DFT results

Formula	Space group	Case	observed	Functional	Remark	Result
1T-manganese diselenide	P-3m1	+2.25% biaxial strain in the (0001) plane, other dimensions held	MnSe2 (P-3m1): saturation moment per atom 1.3 μB (monolayer, film, approximate, MBE-grown on GaSe-seeded GaAs)	HSE06	-	net magnetic moment 1.00 μB per atom
Al4TaHf	F-43m	on the lattice of HfZrAl4	-	PBEsol	-	electron-phonon coupling constant λ 0.384; electrons' mean free path at 300 K 6.393 nm
Si5Sn	P3m1	-	-	LDA	-	lowest optical phonon at the zone centre (negative if imaginary) 69.72 cm⁻¹
SnZr2Mg	P4/mmm	-	-	PBEsol	-	formation energy -0.35 eV per atom
RuAgLiH6	P-6m2	-	-	PET-OMat-S (machine-learned potential)	without LO-TO splitting	highest zone-center phonon frequency 1978 cm⁻¹
W3MoTa6	Amm2	-	-	HSE06	without LO-TO splitting	highest zone-center phonon frequency 219 cm⁻¹
Pb2SO	Pmc21	-	-	r²SCAN+rVV10	-	hole mass (harmonic mean over directions) 0.667 m_e; highest zone-centre vibration of the computed cell 437.9 cm⁻¹
Sn3AgSr	I4mm	-	-	HSE06	-	formation energy -0.31 eV per atom
NaCl-type cadmium selenide	-	-1.2% biaxial strain in the (110) plane	unstrained CdSe (wurtzite, P63mc): zone-centre TO phonon 165 cm⁻¹ (single crystal, 300 K, average of A1 and E1, unpolarised light, far-infrared reflectivity)	PBEsol	without LO-TO splitting	highest zone-center phonon frequency 118 cm⁻¹
Li2O	Fm-3m	+2.4% uniaxial strain along [110]	-	PET-OMAD-S (machine-learned potential)	-	energy relative to the unstrained cell 2.031 meV/atom; uniaxial stress, positive in tension 3.357 GPa
Y2SiS	P4/mmm	on the lattice of Y2SiSe	-	r2SCAN	-	density of states within about 0.2 eV of the Fermi level 0.174 states/eV per atom; mean Fermi velocity 5.658 10⁵ m/s
AlGa2NP2	Imm2	at 8 GPa	-	r²SCANh	-	calculated band gap 1.35 eV